Relaxed structures from a DFT study of interstitial Ni at the As core of the Lomer edge dislocation in GaAs (F-43m)

They can include metastable forms and reference structures, such as a clean host or a free molecule. Learned potentials proposed many of the starting structures, and made any amorphous part.

The defect in the dipole's cell (As280Ga280Ni, charge +1, net moment 1 μB), relaxed in r2SCAN:
561
Lattice="19.9079 -20.1493 -2.0116 19.9108 20.1493 1.9971 0 0 16.0337" pbc="T T T"
Ga 19.966 -18.007 -0.007
As 22.052 -16.567 -0.01
As 18.097 -16.499 -0.008
Ga 24.435 -12.286 -0.011
Ga 20.445 -12.248 -0.009
Ga 16.547 -12.141 -0.007
Ga 12.633 -11.934 0.002
As 26.512 -10.886 -0.011
As 18.534 -10.754 -0.008
As 22.457 -10.813 -0.01
As 10.599 -10.67 -0.007
As 14.648 -10.664 -0.007
Ga 8.633 -6.674 -0.002
Ga 12.602 -6.668 -0.006
Ga 16.508 -6.557 -0.007
Ga 20.374 -6.474 -0.009
Ga 24.381 -6.469 -0.01
Ga 28.468 -6.38 -0.011
Ga 32.581 -6.38 -0.012
As 10.615 -5.361 -0.004
As 6.725 -5.226 -0.003
As 14.51 -5.223 -0.006
As 18.363 -5.032 -0.008
As 22.322 -5.026 -0.009
As 26.358 -4.975 -0.01
As 34.693 -4.977 -0.012
As 30.524 -4.856 -0.011
Ga 9.402 -1.24 -0.006
Ga 11.836 -1.239 -0.004
Ga 5.557 -0.824 -0.002
Ga 15.68 -0.821 -0.006
Ga 1.543 -0.743 0
Ga 19.692 -0.741 -0.007
Ga 23.725 -0.698 -0.008
Ga 37.327 -0.705 -0.017
Ga 27.81 -0.619 -0.007
Ga 33.227 -0.634 -0.014
As 19.556 -19.405 1.997
Ga 18.299 -15.09 2.006
Ga 22.263 -15.144 1.995
As 20.335 -13.671 1.995
As 24.35 -13.74 1.993
As 16.481 -13.51 2.002
Ga 18.539 -9.359 1.995
Ga 22.46 -9.367 1.994
Ga 26.502 -9.395 1.993
Ga 10.618 -9.328 1.999
Ga 14.636 -9.316 1.994
As 8.605 -8.017 2.002
As 12.624 -8.013 1.997
As 16.589 -7.925 1.997
As 20.477 -7.898 1.995
As 24.468 -7.929 1.994
As 28.512 -7.877 1.993
Ga 10.618 -4.029 2
Ga 6.846 -3.864 2.001
Ga 14.391 -3.862 1.998
Ga 18.165 -3.622 1.997
Ga 22.133 -3.595 1.996
Ga 26.22 -3.52 1.994
Ga 34.831 -3.524 1.993
Ga 30.52 -3.365 1.993
As 8.792 -2.513 1.997
As 12.443 -2.514 2
As 5.121 -2.215 2.001
As 16.114 -2.213 1.998
As 20.052 -2.145 1.997
As 24.059 -2.116 1.996
As 36.992 -2.118 1.991
As 28.221 -2.022 1.994
As 32.826 -2.03 1.993
Ga 8.19 1.908 2
Ga 13.05 1.908 1.999
Ga 4.063 2.095 2.002
Ga 17.18 2.098 1.997
Ga 21.195 2.147 1.997
Ga 25.138 2.207 1.996
Ga 36.013 2.152 1.996
Ga 32.271 2.613 1.992
Ga 28.818 2.704 1.994
As 10.617 3.104 2
As 6.245 3.464 1.999
As 14.992 3.465 1.999
As 19.098 3.584 1.998
As 23.073 3.639 1.997
As 34.313 3.836 1.988
As 26.781 3.938 1.995
As 30.588 4.297 1.994
Ni 32.99 5.765 1.992
Ga 8.601 7.716 2
Ga 12.632 7.716 2
Ga 16.705 7.864 1.999
Ga 20.695 7.899 1.998
Ga 24.585 8.01 1.996
Ga 28.495 8.173 1.995
As 10.616 9.241 2
As 14.627 9.264 1.999
As 18.683 9.336 1.999
As 22.601 9.398 1.996
As 26.493 9.477 1.996
Ga 24.64 13.586 1.996
Ga 16.763 13.678 1.999
Ga 20.77 13.673 1.998
As 18.821 15.122 1.998
As 22.783 15.112 1.997
Ga 19.951 -18.004 4.001
As 22.045 -16.568 3.998
As 18.073 -16.511 4.002
Ga 24.438 -12.286 3.998
Ga 20.451 -12.249 4.001
Ga 16.566 -12.139 4.009
As 26.514 -10.886 3.998
As 22.461 -10.812 3.999
As 10.614 -10.672 4.001
As 14.669 -10.656 4.002
As 18.545 -10.749 4.002
Ga 8.633 -6.673 4.006
Ga 12.602 -6.67 4.003
Ga 16.506 -6.559 4.003
Ga 20.373 -6.475 4
Ga 24.38 -6.469 3.998
Ga 28.468 -6.38 3.998
Ga 32.581 -6.38 3.997
As 10.616 -5.362 4.003
As 6.724 -5.225 4.004
As 14.509 -5.223 4.002
As 18.362 -5.034 4.001
As 22.322 -5.026 4
As 26.358 -4.975 3.998
As 34.693 -4.977 3.997
As 30.524 -4.856 3.998
Ga 9.402 -1.239 4.002
Ga 11.835 -1.239 4.004
Ga 5.557 -0.824 4.006
Ga 15.68 -0.822 4.002
Ga 1.543 -0.743 4.008
Ga 19.692 -0.74 4.001
Ga 23.725 -0.697 3.999
Ga 37.328 -0.707 4.001
Ga 27.811 -0.619 3.996
Ga 33.226 -0.634 4
As 7.751 0.526 4.003
As 13.483 0.527 4.003
As 3.679 0.692 4.006
As 17.555 0.695 4.002
As 21.586 0.747 4.001
As 25.619 0.819 4.001
As 35.431 0.809 4.004
As 29.272 1.349 4
As 31.753 1.325 4.011
Ga 10.617 4.631 4.004
Ga 6.407 4.907 4.005
Ga 14.828 4.908 4.003
Ga 18.878 5.007 4.002
Ga 22.839 5.053 4.001
Ga 26.656 5.304 4.001
Ga 34.389 5.317 3.991
Ga 30.487 5.584 4.022
As 8.583 6.212 4.004
As 12.65 6.211 4.004
As 16.79 6.41 4.003
As 20.805 6.477 4.002
As 24.65 6.634 4
As 28.485 6.842 3.999
As 32.484 6.874 4.049
Ga 10.617 10.746 4.004
Ga 14.64 10.754 4.004
Ga 18.683 10.781 4.003
Ga 22.605 10.79 4.001
Ga 26.509 10.82 4.002
As 16.675 12.219 4.004
As 24.558 12.218 4
As 12.629 12.273 4.004
As 20.666 12.25 4.002
Ga 22.982 16.524 4.001
Ga 19.012 16.552 4.002
As 21.093 18.002 4.001
Ga 12.662 -11.928 4.066
As 19.554 -19.403 6.005
Ga 18.297 -15.095 6.007
Ga 22.262 -15.144 6.003
As 20.333 -13.673 6.003
As 24.349 -13.74 6.002
As 16.478 -13.518 6.007
Ga 18.54 -9.357 6.007
Ga 22.461 -9.367 6.003
Ga 26.503 -9.395 6.002
Ga 10.616 -9.327 6.011
Ga 14.638 -9.318 6.015
As 8.604 -8.016 6.008
As 12.625 -8.014 6.006
As 16.59 -7.925 6.008
As 20.478 -7.897 6.005
As 24.468 -7.929 6.003
As 28.512 -7.877 6.002
Ga 10.618 -4.029 6.008
Ga 6.846 -3.865 6.01
Ga 14.391 -3.862 6.007
Ga 18.165 -3.621 6.004
Ga 22.133 -3.595 6.003
Ga 26.221 -3.519 6.002
Ga 34.83 -3.525 6.003
Ga 30.522 -3.363 6.002
As 8.792 -2.514 6.005
As 12.443 -2.515 6.009
As 5.121 -2.215 6.01
As 16.114 -2.213 6.006
As 20.053 -2.145 6.005
As 24.06 -2.115 6.003
As 36.993 -2.121 6.004
As 28.223 -2.02 6.001
As 32.828 -2.03 6.006
Ga 8.188 1.908 6.008
Ga 13.048 1.908 6.008
Ga 4.057 2.096 6.011
Ga 17.177 2.097 6.006
Ga 21.188 2.146 6.006
Ga 25.122 2.205 6.006
Ga 35.919 2.215 5.996
Ga 28.78 2.677 6.009
Ga 32.253 2.677 6
As 10.616 3.104 6.008
As 6.242 3.464 6.008
As 14.991 3.465 6.008
As 19.094 3.584 6.007
As 23.063 3.639 6.006
As 26.761 3.934 6.005
As 34.268 3.94 5.987
As 30.516 4.27 6.011
Ga 8.602 7.716 6.009
Ga 12.633 7.716 6.008
Ga 16.707 7.864 6.007
Ga 20.697 7.899 6.006
Ga 24.59 8.01 6.005
Ga 28.505 8.172 6.007
As 10.617 9.242 6.009
As 14.628 9.264 6.008
As 18.685 9.336 6.007
As 22.605 9.397 6.005
As 26.5 9.475 6.006
Ga 24.639 13.587 6.004
Ga 16.763 13.678 6.008
Ga 20.77 13.673 6.006
As 18.821 15.122 6.007
As 22.783 15.113 6.005
Ga 19.953 -18.004 8.009
As 22.046 -16.568 8.007
As 18.075 -16.512 8.009
Ga 20.446 -12.25 8.008
Ga 24.435 -12.286 8.006
Ga 16.55 -12.139 8.01
Ga 12.632 -11.972 8.016
As 26.513 -10.886 8.006
As 18.537 -10.754 8.009
As 22.457 -10.813 8.007
As 10.614 -10.67 8.013
As 14.64 -10.675 8.011
Ga 8.633 -6.674 8.015
Ga 12.602 -6.671 8.012
Ga 16.509 -6.555 8.01
Ga 20.375 -6.473 8.008
Ga 24.381 -6.469 8.006
Ga 28.468 -6.38 8.006
Ga 32.581 -6.38 8.006
As 10.616 -5.362 8.012
As 6.725 -5.226 8.012
As 14.509 -5.224 8.011
As 18.364 -5.031 8.009
As 22.323 -5.025 8.008
As 26.358 -4.975 8.006
As 34.693 -4.977 8.007
As 30.524 -4.856 8.006
Ga 9.401 -1.24 8.01
Ga 11.835 -1.239 8.013
Ga 5.555 -0.823 8.014
Ga 15.68 -0.822 8.01
Ga 1.541 -0.742 8.016
Ga 19.693 -0.741 8.01
Ga 23.727 -0.699 8.009
Ga 37.322 -0.695 8.003
Ga 27.815 -0.624 8.008
Ga 33.232 -0.621 8.006
As 7.75 0.526 8.012
As 13.483 0.527 8.012
As 3.677 0.693 8.014
As 17.555 0.695 8.01
As 21.586 0.747 8.009
As 25.621 0.818 8.01
As 35.427 0.824 8.001
As 29.279 1.341 8.011
As 31.768 1.345 8.007
Ga 10.617 4.632 8.012
Ga 6.406 4.907 8.013
Ga 14.829 4.908 8.012
Ga 18.881 5.007 8.011
Ga 22.846 5.054 8.01
Ga 26.672 5.307 8.008
Ga 34.378 5.302 8
Ga 30.52 5.58 8.007
As 8.583 6.211 8.013
As 12.65 6.211 8.012
As 16.792 6.41 8.012
As 20.81 6.476 8.011
As 24.66 6.634 8.009
As 28.511 6.839 8.009
As 32.537 6.831 8.018
Ga 10.617 10.746 8.013
Ga 14.64 10.754 8.012
Ga 18.684 10.781 8.012
Ga 22.605 10.79 8.01
Ga 26.509 10.82 8.01
As 16.676 12.219 8.012
As 24.558 12.219 8.008
As 12.629 12.273 8.013
As 20.666 12.251 8.011
Ga 22.981 16.524 8.009
Ga 19.013 16.551 8.013
As 21.093 18.002 8.009
As 19.554 -19.403 10.013
Ga 18.297 -15.095 10.011
Ga 22.262 -15.144 10.011
As 20.333 -13.674 10.012
As 24.349 -13.74 10.01
As 16.478 -13.518 10.013
Ga 18.54 -9.357 10.011
Ga 22.461 -9.367 10.01
Ga 26.502 -9.395 10.01
Ga 10.615 -9.326 10.016
Ga 14.638 -9.318 10.007
As 8.604 -8.015 10.02
As 12.625 -8.014 10.016
As 16.59 -7.925 10.012
As 20.478 -7.897 10.012
As 24.468 -7.929 10.011
As 28.512 -7.877 10.01
Ga 10.618 -4.029 10.018
Ga 6.846 -3.865 10.018
Ga 14.391 -3.862 10.015
Ga 18.165 -3.621 10.014
Ga 22.133 -3.595 10.013
Ga 26.22 -3.522 10.011
Ga 34.829 -3.52 10.009
Ga 30.523 -3.362 10.01
As 8.791 -2.514 10.013
As 12.443 -2.515 10.017
As 5.12 -2.215 10.018
As 16.114 -2.213 10.014
As 20.052 -2.145 10.014
As 24.06 -2.117 10.013
As 36.989 -2.112 10.008
As 28.221 -2.026 10.011
As 32.827 -2.022 10.01
Ga 8.188 1.908 10.016
Ga 13.049 1.908 10.016
Ga 4.058 2.096 10.019
Ga 17.178 2.098 10.014
Ga 21.19 2.147 10.013
Ga 25.126 2.206 10.013
Ga 35.925 2.206 10.009
Ga 28.79 2.684 10.011
Ga 32.26 2.683 10.01
As 10.617 3.104 10.016
As 6.243 3.463 10.016
As 14.991 3.465 10.016
As 19.096 3.584 10.015
As 23.067 3.639 10.014
As 26.767 3.935 10.011
As 34.284 3.933 10.008
As 30.526 4.28 10.011
Ga 8.601 7.716 10.017
Ga 12.632 7.716 10.016
Ga 16.707 7.864 10.016
Ga 20.698 7.899 10.014
Ga 24.59 8.01 10.013
Ga 28.507 8.176 10.012
As 10.617 9.241 10.017
As 14.628 9.264 10.016
As 18.685 9.335 10.016
As 22.605 9.397 10.013
As 26.499 9.474 10.013
Ga 24.639 13.587 10.013
Ga 16.763 13.678 10.017
Ga 20.77 13.673 10.016
As 18.821 15.122 10.017
As 22.782 15.113 10.013
Ga 19.951 -18.004 12.017
As 22.045 -16.568 12.014
As 18.072 -16.511 12.016
Ga 24.437 -12.286 12.014
Ga 20.451 -12.249 12.015
Ga 16.565 -12.139 12.012
Ga 12.66 -11.927 11.968
As 26.514 -10.886 12.014
As 22.461 -10.812 12.015
As 10.613 -10.671 12.024
As 14.669 -10.656 12.019
As 18.545 -10.749 12.016
Ga 8.632 -6.672 12.024
Ga 12.602 -6.67 12.02
Ga 16.506 -6.558 12.018
Ga 20.373 -6.475 12.017
Ga 24.38 -6.469 12.015
Ga 28.468 -6.38 12.014
Ga 32.581 -6.38 12.014
As 10.615 -5.362 12.021
As 6.723 -5.224 12.022
As 14.509 -5.223 12.02
As 18.362 -5.034 12.017
As 22.322 -5.026 12.017
As 26.358 -4.975 12.016
As 34.693 -4.977 12.012
As 30.524 -4.856 12.014
Ga 9.401 -1.24 12.019
Ga 11.835 -1.24 12.021
Ga 5.556 -0.824 12.023
Ga 15.68 -0.822 12.019
Ga 1.541 -0.743 12.025
Ga 19.693 -0.741 12.018
Ga 23.727 -0.698 12.016
Ga 37.322 -0.695 12.014
Ga 27.815 -0.624 12.014
Ga 33.232 -0.621 12.013
As 7.75 0.526 12.02
As 13.483 0.527 12.02
As 3.677 0.692 12.023
As 17.555 0.695 12.018
As 21.586 0.747 12.017
As 25.621 0.818 12.017
As 35.427 0.824 12.016
As 29.278 1.341 12.011
As 31.767 1.345 12.013
Ga 10.617 4.632 12.021
Ga 6.406 4.907 12.021
Ga 14.828 4.908 12.02
Ga 18.88 5.007 12.019
Ga 22.846 5.054 12.018
Ga 26.672 5.307 12.015
Ga 34.378 5.303 12.015
Ga 30.52 5.58 12.014
As 8.583 6.211 12.021
As 12.65 6.211 12.021
As 16.792 6.41 12.02
As 20.81 6.476 12.019
As 24.66 6.634 12.016
As 28.511 6.839 12.014
As 32.537 6.832 12.008
Ga 10.617 10.745 12.021
Ga 14.64 10.753 12.021
Ga 18.684 10.78 12.02
Ga 22.605 10.79 12.018
Ga 26.508 10.82 12.016
As 16.676 12.218 12.02
As 20.666 12.25 12.019
As 24.558 12.219 12.017
As 12.629 12.272 12.021
Ga 22.98 16.525 12.018
Ga 19.009 16.556 12.02
As 21.092 18.003 12.017
As 19.556 -19.404 14.022
Ga 18.299 -15.09 14.012
Ga 22.264 -15.144 14.018
As 20.335 -13.671 14.019
As 24.35 -13.74 14.018
As 16.482 -13.51 14.018
Ga 18.539 -9.359 14.023
Ga 22.46 -9.367 14.019
Ga 26.502 -9.396 14.019
Ga 10.616 -9.325 14.025
Ga 14.635 -9.315 14.027
As 8.603 -8.015 14.026
As 12.624 -8.012 14.024
As 16.589 -7.925 14.023
As 20.477 -7.898 14.021
As 24.467 -7.929 14.019
As 28.512 -7.877 14.019
Ga 10.619 -4.029 14.026
Ga 6.846 -3.864 14.027
Ga 14.392 -3.862 14.024
Ga 18.165 -3.622 14.021
Ga 22.133 -3.595 14.021
Ga 26.221 -3.519 14.02
Ga 34.83 -3.525 14.016
Ga 30.522 -3.363 14.018
As 8.792 -2.514 14.022
As 12.443 -2.514 14.026
As 5.121 -2.215 14.027
As 16.115 -2.213 14.023
As 20.052 -2.145 14.022
As 24.06 -2.115 14.021
As 36.992 -2.12 14.013
As 28.222 -2.02 14.021
As 32.828 -2.029 14.013
Ga 8.188 1.908 14.025
Ga 13.048 1.908 14.024
Ga 4.057 2.096 14.027
Ga 17.177 2.097 14.022
Ga 21.187 2.146 14.021
Ga 25.122 2.205 14.02
Ga 35.919 2.215 14.021
Ga 28.779 2.677 14.012
Ga 32.252 2.677 14.02
As 10.616 3.104 14.025
As 6.242 3.463 14.024
As 14.99 3.465 14.024
As 19.094 3.584 14.023
As 23.063 3.639 14.022
As 26.761 3.934 14.018
As 34.267 3.94 14.026
As 30.516 4.269 14.01
Ga 8.602 7.716 14.025
Ga 12.632 7.716 14.025
Ga 16.707 7.863 14.024
Ga 20.698 7.899 14.023
Ga 24.591 8.01 14.02
Ga 28.505 8.172 14.017
As 10.617 9.241 14.025
As 14.628 9.264 14.025
As 18.685 9.335 14.024
As 22.605 9.397 14.021
As 26.5 9.475 14.02
Ga 24.639 13.587 14.021
Ga 16.763 13.678 14.024
Ga 20.769 13.673 14.022
As 18.821 15.123 14.022
As 22.782 15.113 14.022
As 7.751 0.526 16.028
As 13.483 0.528 16.028
As 3.679 0.693 16.031
As 17.555 0.695 16.027
As 21.586 0.747 16.026
As 25.619 0.819 16.025
As 35.43 0.813 16.017
As 29.271 1.349 16.022
As 31.752 1.324 16.009
Ga 10.617 4.631 16.029
Ga 6.406 4.907 16.029
Ga 14.827 4.908 16.029
Ga 18.878 5.006 16.028
Ga 22.839 5.053 16.027
Ga 26.657 5.304 16.022
Ga 34.393 5.311 16.025
Ga 30.487 5.582 16
As 8.583 6.211 16.029
As 12.65 6.211 16.029
As 16.79 6.41 16.028
As 20.805 6.476 16.027
As 24.65 6.634 16.025
As 28.485 6.842 16.024
As 32.486 6.869 15.974
Ga 10.617 10.746 16.03
Ga 14.64 10.754 16.029
Ga 18.683 10.781 16.028
Ga 22.605 10.79 16.025
Ga 26.509 10.82 16.024
As 16.675 12.219 16.028
As 24.557 12.218 16.025
As 12.629 12.273 16.029
As 20.666 12.251 16.026
Ga 22.981 16.524 16.026
Ga 19.013 16.552 16.027
As 21.093 18.002 16.026
